Calculated properties

[r²SCAN] Mg₂RuH₆(111) surface [Fm3̄m, no. 225], MgH₃ termination above Ru: outward displacement of the outermost Mg atoms relative to the slab centre = -0.29 Å, outward displacement of the outermost H atoms relative to the slab centre = 0.11 Å
[r2SCAN+U] Ca₆MoO₈(101) surface [I4/mmm, no. 139], a half-occupied layer of Ca termination above O: outward displacement of the outermost Ca atoms relative to the slab centre = -0.21 Å
[r²SCAN] Ca₂Mg₂In₂N(100) surface [I4₁/amd, no. 141], Ca₂Mg₂In₂N termination above Ca₂Mg₂In₂N: outward displacement of the outermost N atoms relative to the slab centre = -0.03 Å
[r2SCAN+rVV10] Pb₆Se₅(010) surface [C2/m, no. 12], a half-occupied layer of Pb₂Se termination above 2 Pb: outward displacement of the outermost Pb atoms relative to the slab centre = -0.19 Å, outward displacement of the outermost Se atoms relative to the slab centre = 0.09 Å
[r²SCAN] Ca₅CuO₆(101̄) surface [C2/m, no. 12], O termination above Ca₅CuO₄: outward displacement of the outermost O atoms relative to the slab centre = -0.19 Å
[r²SCAN] BaSr₂V₂O₈(0001) surface [R3̄m, no. 166], Sr termination above 3 O: outward displacement of the outermost Sr atoms relative to the slab centre = -0.20 Å
[r²SCAN] calcium selenate(010) surface [Cmce, no. 64], O termination above CaSeO₂: outward displacement of the outermost O atoms relative to the slab centre = 0.02 Å
[r²SCAN] In2S3 [R-3c], (0001) surface, ending in In over 3 S: outward displacement of the outermost In atoms relative to the slab centre = -1.58 Å
[r²SCAN] MgZrN₂(101) surface [I4₁/amd, no. 141], MgN termination above ZrN: outward displacement of the outermost N atoms relative to the slab centre = -0.10 Å, outward displacement of the outermost Mg atoms relative to the slab centre = -0.19 Å
[r2SCAN+rVV10] Ba₂SnS₄(010) surface [P2₁/c, no. 14], S termination above S: outward displacement of the outermost S atoms relative to the slab centre = -0.17 Å
[r²SCAN] AlB2-type manganese diboride(101̄1) surface, B termination above Mn: outward displacement of the outermost B atoms relative to the slab centre = -0.08 Å
[r²SCAN] K2Y4Cu4Se9 [C2/m], (20-1) surface, ending in K over half a plane of Se, Se, Cu and YCu: outward displacement of the outermost K atoms relative to the slab centre = -0.50 Å
[r²SCAN] RbLaF₄(001) surface [Pnma, no. 62], Rb termination above F: outward displacement of the outermost Rb atoms relative to the slab centre = -0.13 Å
[r²SCAN] BaSnO2 [P21/c], (001) surface, ending in O over Ba2Sn2O2: outward displacement of the outermost O atoms relative to the slab centre = -0.27 Å
[r²SCAN] L12 PtCu₃(111) surface, PtCu₃ termination above PtCu₃: outward displacement of the outermost Pt atoms relative to the slab centre = -0.04 Å, outward displacement of the outermost Cu atoms relative to the slab centre = -0.03 Å
[r²SCAN] uranium diarsenide(101) surface [P4/nmm, no. 129], As termination above As and U: outward displacement of the outermost As atoms relative to the slab centre = -0.02 Å
[r²SCAN] ScAu₂In(111) surface [Fm3̄m, no. 225], a half-occupied layer of In termination above Au: outward displacement of the outermost In atoms relative to the slab centre = -0.22 Å
[r²SCAN] molybdenum mononitride(101̄0) surface [P6₃/mmc, no. 194], N termination above 2 Mo: outward displacement of the outermost N atoms relative to the slab centre = -0.12 Å
[r²SCAN] LiYbAs(001) surface [Pnma, no. 62], Li termination above As: outward displacement of the outermost Li atoms relative to the slab centre = 0.82 Å
[r²SCAN] MoZn₇(110) surface [Fm3̄m, no. 225], a half-occupied layer of Zn termination above MoZn₃: outward displacement of the outermost Zn atoms relative to the slab centre = -0.16 Å
[r²SCAN] DyCd₃(001) surface [Cmcm, no. 63], DyCd₃ termination above DyCd₃: outward displacement of the outermost Dy atoms relative to the slab centre = -0.06 Å, outward displacement of the outermost Cd atoms relative to the slab centre = 0.12 Å
[r²SCAN] fluorite-type PtSn₂(110) surface, PtSn₂ termination above PtSn₂: outward displacement of the outermost Pt atoms relative to the slab centre = -0.24 Å, outward displacement of the outermost Sn atoms relative to the slab centre = 0.09 Å
[r²SCAN] NdAuSn [P63mc], (10-10) surface, ending in AuSn over 2 Nd: outward displacement of the outermost Au atoms relative to the slab centre = -0.21 Å, outward displacement of the outermost Sn atoms relative to the slab centre = 0.08 Å
[r2SCAN+rVV10] Ca(H₂SO₄)₂(HSO₄)₂(001) surface [P1̄, no. 2], HO termination above O: outward displacement of the outermost H atoms relative to the slab centre = -0.08 Å, outward displacement of the outermost O atoms relative to the slab centre = -0.06 Å
[r²SCAN] CaCu5-type SrCu5 [P6/mmm], (10-11) surface, ending in half a plane of Cu over Cu and SrCu2: outward displacement of the outermost Cu atoms relative to the slab centre = -0.21 Å
[r2SCAN+rVV10] anti-K2NiF4-type Ba₄As₂O(101) surface, a half-occupied layer of BaO termination above Ba: outward displacement of the outermost Ba atoms relative to the slab centre = -0.02 Å, outward displacement of the outermost O atoms relative to the slab centre = -0.15 Å
[r²SCAN] La₂Ti₄O₁₁(100) surface [C2/c, no. 15], O termination above La: outward displacement of the outermost O atoms relative to the slab centre = 0.09 Å
[r2SCAN+rVV10] ordered HgTe₀.₇₅Se₀.₂₅(010) surface [Pmn2₁, no. 31], Hg₂Te₂ termination above HgTeSe: outward displacement of the outermost Hg atoms relative to the slab centre = -0.69 Å, outward displacement of the outermost Te atoms relative to the slab centre = 0.28 Å
[r²SCAN] Er₂Rh₃Si(101̄1) surface [R3̄m, no. 166], a half-occupied layer of Rh termination above Er: outward displacement of the outermost Rh atoms relative to the slab centre = -0.16 Å
[r²SCAN] CaW2O6 [Pmn21], (100) surface, ending in half a plane of CaO2 over 2 O: outward displacement of the outermost O atoms relative to the slab centre = -0.01 Å, outward displacement of the outermost Ca atoms relative to the slab centre = -0.17 Å
[r2SCAN+rVV10] tripotassium arsenide(0001) surface [P6₃/mmc, no. 194], K termination above KAs: outward displacement of the outermost K atoms relative to the slab centre = 0.02 Å
[r2SCAN+U] SrMnO(BO₃) [Pnma, no. 62], (101)-oriented surface, O (out of SrO₃) termination above B, SrO₂ (out of SrO₃) and Sr: outward displacement of the outermost O atoms relative to the slab centre = -0.36 Å